| crystal | system | functional | remark | result |
|---|---|---|---|---|
| N substituting for one Si atom in the top layer of the Ni/Si-terminated NiSi(111) surface | axes b < a < c, N relaxes off the site | RPBE on rescaled rev-vdW-DF2 geometries | the same calculation in rev-vdW-DF2 missed its lab check on pure metals | substitution energy (N taken from gaseous NH3 minus 3/2 H2, Si returned to solid Si) 1.57 eV; segregation energy (from the like site 4.9 Å deep, negative if this site is favored) -2.53 eV |
| one C atom filling a single Ru vacancy 1.3 Å beneath the Al-terminated (100) facet of RuAl | C relaxes off the site | rev-vdW-DF2 | this method missed its lab check on pure metals | substitution energy (C taken from gaseous CH4 minus 2 H2, Ru returned to solid Ru) 3.85 eV; segregation energy (from the like site 4.3 Å deep, negative if this site is favored) -0.01 eV |
| Cl substituting for one W atom at a depth of 3.1 Å in Si-terminated tetragonal WSi$_{2}$(112) | Cl relaxes off the site | r2SCAN+rVV10 on rescaled rev-vdW-DF2 geometries | the same calculation in rev-vdW-DF2 missed its lab check on pure metals | substitution energy (Cl taken from gaseous HCl minus ½ H2, W returned to solid W) 5.52 eV; segregation energy (from the like site 5.1 Å deep, negative if this site is favored) -1.08 eV |
| one P atom filling a single Co vacancy 4.1 Å beneath the Al/Co-terminated (110) facet of CoAl | - | BEEF-vdW on rescaled rev-vdW-DF2 geometries | the same calculation in rev-vdW-DF2 missed its lab check on pure metals | substitution energy (P taken from gaseous PH3 minus 3/2 H2, Co returned to ferromagnetic solid Co) 2.25 eV |
| substitutional N at a site 2.2 Å below the Nb(110) surface | N relaxes off the site | RPBE on rescaled rev-vdW-DF2 geometries | the same calculation in rev-vdW-DF2 missed its lab check on pure metals; metastable, as a structure with a displaced host atom lies over 1 eV lower | substitution energy (N taken from gaseous NH3 minus 3/2 H2, Nb returned to solid Nb) 1.31 eV; segregation energy (from the like site 4.6 Å deep, negative if this site is favored) 0.20 eV |
| Cu in place of one Mo atom 2.1 Å below the Mo(110) surface | - | BEEF-vdW on rescaled rev-vdW-DF2 geometries | the same calculation in rev-vdW-DF2 missed its lab check on pure metals | substitution energy (Cu taken from solid Cu, Mo returned to solid Mo) 1.13 eV; segregation energy (from the like site 4.4 Å deep, negative if this site is favored) 0.04 eV |
| Ru in place of one Si atom in the top plane of the Mo/Si-terminated tetragonal MoSi2(110) surface | - | RPBE on rescaled rev-vdW-DF2 geometries | the same calculation in rev-vdW-DF2 missed its lab check on pure metals | substitution energy (Ru taken from solid Ru, Si returned to solid Si) 0.11 eV; segregation energy (from the like site 4.5 Å deep, negative if this site is favored) -2.96 eV |
| I in place of one Ir atom in the top plane of the stepped Ir(211) surface | I relaxes off the site | BEEF-vdW on rescaled rev-vdW-DF2 geometries | the same calculation in rev-vdW-DF2 missed its lab check on pure metals; metastable, as the impurity lies lower away from the site | substitution energy (I taken from gaseous HI minus ½ H2, Ir returned to solid Ir) -1.60 eV; segregation energy (from the like site 4.6 Å deep, negative if this site is favored) -6.14 eV |
| substitutional Ru at a site 3.1 Å below the W(100) surface | - | r2SCAN+rVV10 on rescaled rev-vdW-DF2 geometries | the same calculation in rev-vdW-DF2 missed its lab check on pure metals | substitution energy (Ru taken from solid Ru, W returned to solid W) 0.81 eV; segregation energy (from the like site 4.6 Å deep, negative if this site is favored) 0.19 eV |
| Zn occupying a single Al vacancy 2.7 Å below the γ-TiAl(110) surface with Al termination | indices of the four-atom cell | RPBE on rescaled rev-vdW-DF2 geometries | the same calculation in rev-vdW-DF2 missed its lab check on pure metals | substitution energy (Zn taken from solid Zn, Al returned to solid Al) 0.42 eV; segregation energy (from the like site 5.5 Å deep, negative if this site is favored) -0.01 eV |
| one P atom filling a single Si vacancy 3.8 Å beneath the Co/Si-terminated (110) facet of CoSi$_{2}$ | - | r2SCAN+rVV10 on rescaled rev-vdW-DF2 geometries | the same calculation in rev-vdW-DF2 missed its lab check on pure metals | substitution energy (P taken from gaseous PH3 minus 3/2 H2, Si returned to solid Si) -0.11 eV |
| substitutional Mo at a site 0.7 Å below the Ru(10$\bar{1}$0) surface | - | r2SCAN+rVV10 on rescaled rev-vdW-DF2 geometries | the same calculation in rev-vdW-DF2 missed its lab check on pure metals | substitution energy (Mo taken from solid Mo, Ru returned to solid Ru) -0.48 eV; segregation energy (from the like site 4.6 Å deep, negative if this site is favored) -0.24 eV |
| Sc-terminated ScSi(010) slab with As substituted at one Sc site 4.8 Å below the surface | axes c < a < b | r2SCAN+rVV10 on rescaled rev-vdW-DF2 geometries | the same calculation in rev-vdW-DF2 missed its lab check on pure metals | substitution energy (As taken from gaseous AsH3 minus 3/2 H2, Sc returned to solid Sc) 2.53 eV |
| one Ru atom filling a single Mo vacancy 2.4 Å beneath the Si-terminated (110) facet of Mo$_{3}$Si | - | RPBE on rescaled rev-vdW-DF2 geometries | the same calculation in rev-vdW-DF2 missed its lab check on pure metals | substitution energy (Ru taken from solid Ru, Mo returned to solid Mo) 0.29 eV; segregation energy (from the like site 4.1 Å deep, negative if this site is favored) -0.14 eV |
| one Ru atom filling a single Ta vacancy 1.2 Å beneath the Si-terminated (10$\bar{1}$2) facet of TaSi$_{2}$ | - | r2SCAN+rVV10 on rescaled rev-vdW-DF2 geometries | the same calculation in rev-vdW-DF2 missed its lab check on pure metals | substitution energy (Ru taken from solid Ru, Ta returned to solid Ta) 0.11 eV; segregation energy (from the like site 4.2 Å deep, negative if this site is favored) -0.64 eV |
| TiSi$_{2}$(111) (Strukturbericht C54, Si termination) with Mg on one top-plane Si site | axes a < b < c, Mg relaxes off the site | BEEF-vdW on rescaled rev-vdW-DF2 geometries | the same calculation in rev-vdW-DF2 missed its lab check on pure metals; the clean surface is partly reconstructed | substitution energy (Mg taken from solid Mg, Si returned to solid Si) 0.28 eV; segregation energy (from the like site 4.4 Å deep, negative if this site is favored) -1.14 eV |
| Si-terminated IrSi(011) slab with Sn substituted at one Si site 1.5 Å below the surface | axes b < a < c | r2SCAN+rVV10 on rescaled rev-vdW-DF2 geometries | the same calculation in rev-vdW-DF2 missed its lab check on pure metals; metastable, as the impurity lies lower away from the site | substitution energy (Sn taken from solid α-Sn, Si returned to solid Si) 1.77 eV |
| substitutional Ta at a top-layer Al site of the Al-terminated Al$_{3}$Ti(110) surface | - | rev-vdW-DF2 | this method missed its lab check on pure metals | substitution energy (Ta taken from solid Ta, Al returned to solid Al) 2.11 eV; segregation energy (from the like site 5.4 Å deep, negative if this site is favored) 0.82 eV |
| Ni_Co defect 0.1 Å beneath the Co/Si-terminated (100) surface of CoSi | - | RPBE on rescaled rev-vdW-DF2 geometries | the same calculation in rev-vdW-DF2 missed its lab check on pure metals; the clean slab may be magnetic | substitution energy (Ni taken from ferromagnetic solid Ni, Co returned to ferromagnetic solid Co) -0.31 eV |
| S in place of one Ni atom 0.7 Å below the Ni-terminated δ-Ni2Si(100) surface | axes b < a < c, S relaxes off the site | r2SCAN+rVV10 on rescaled rev-vdW-DF2 geometries | the same calculation in rev-vdW-DF2 missed its lab check on pure metals; the clean slab may be magnetic; run without spin, though it may be magnetic; metastable, as the impurity lies lower away from the site | substitution energy (S taken from gaseous H2S minus H2, Ni returned to ferromagnetic solid Ni) -0.09 eV |
| Al-terminated Al$_{3}$Ta(110) slab with Ti substituted at one Al site 5.3 Å below the surface | - | r2SCAN+rVV10 on rescaled rev-vdW-DF2 geometries | the same calculation in rev-vdW-DF2 missed its lab check on pure metals | substitution energy (Ti taken from solid Ti, Al returned to solid Al) 0.67 eV |
| Si-terminated PtSi(011) slab with In substituted at one Si site 1.9 Å below the surface | axes b < a < c | BEEF-vdW on rescaled rev-vdW-DF2 geometries | the same calculation in rev-vdW-DF2 missed its lab check on pure metals | substitution energy (In taken from gaseous InH3 minus 3/2 H2, Si returned to solid Si) -1.12 eV; segregation energy (from the like site 5.1 Å deep, negative if this site is favored) 0.22 eV |
| one Mo dopant at a first-layer Cu lattice site of the Cu(110) slab | - | RPBE on rescaled rev-vdW-DF2 geometries | the same calculation in rev-vdW-DF2 missed its lab check on pure metals; magnetic, but relaxed without spin | substitution energy (Mo taken from solid Mo, Cu returned to solid Cu) 2.72 eV; segregation energy (from the like site 3.7 Å deep, negative if this site is favored) 0.99 eV |
| MnP-type RhSi(011) slab in which one Rh atom 0.5 Å below the Si-terminated surface is replaced by Br | axes b < a < c, Br relaxes off the site | r2SCAN+rVV10 on rescaled rev-vdW-DF2 geometries | the same calculation in rev-vdW-DF2 missed its lab check on pure metals; metastable, as the impurity lies lower away from the site | substitution energy (Br taken from gaseous HBr minus ½ H2, Rh returned to solid Rh) 1.02 eV |
| one P dopant at a first-layer Rh lattice site of the Rh(111) slab | - | rev-vdW-DF2 | this method missed its lab check on pure metals | substitution energy (P taken from gaseous PH3 minus 3/2 H2, Rh returned to solid Rh) -1.67 eV; segregation energy (from the like site 4.3 Å deep, negative if this site is favored) -1.31 eV |
| Zr on Ta's site in amorphous Ta36Si14N50 | mean over sites | r2SCAN | not checked against measurements; a learned potential made the glass; only 1 site gave a value | substitution energy (against bulk Zr and bulk Ta) -0.72 eV |
| In substituting for one Co atom 1.9 Å beneath the (0001) surface of ferromagnetic Co | - | r2SCAN+rVV10 on rescaled rev-vdW-DF2 geometries | the same calculation in rev-vdW-DF2 missed its lab check on pure metals | substitution energy (In taken from gaseous InH3 minus 3/2 H2, Co returned to ferromagnetic solid Co) -0.55 eV; segregation energy (from the like site 4.0 Å deep, negative if this site is favored) 0.21 eV |